DFT results

ZnCr2O4 (zinc chromium oxide) [I4_1/amd] by rigid-ion Morse (force field) (remark: doubtful) -> shear modulus (VRH average) 78.74 GPa, polycrystalline Young's modulus (Hill) 208.4 GPa, ν_VRH 0.324, aggregate compressional wave velocity V_P 7.546 km/s, S-wave velocity of the polycrystalline material 3.854 km/s, Debye temperature from elastic wave velocities 588.1 K